Calculated properties

Calculations on NbCu2Pt (space group P4/mmm) with PET-MAD-S 1.6 (machine-learned potential) (remark: without LO-TO splitting) yield a highest Γ-point phonon frequency of 212 cm^-1.
Calculations on spinel CdIn2O4 (space group Fd-3m) (+2% biaxial strain in the (110) plane) with HSE yield a computed electronic band gap of 2.35 eV.